DFT results

the gas-phase dissociation Sb(SiMe3)Cl2⁺ → SbCl2⁺ + SiMe3
functional: ωB97M-V//ωB97X-D3(BJ)
remark: not checked against measurements
dissociation energy at 0 K: 2.89 eV

the gas-phase dissociation CoCp(CO)(OH2)⁺ → CoCp(CO) + H2O⁺
functional: ωB97M-V//ωB97X-D3(BJ)
remark: not checked against measurements
dissociation energy at 0 K: 6.65 eV